First-principles data

cation-ordered orthorhombic N$_{2}$TiZn by r²SCAN -> volume 12.0 Å³/atom
FeMoCo16 (C2/m) by r²SCAN (remark: doubtful) -> volume 11.1 Å³/atom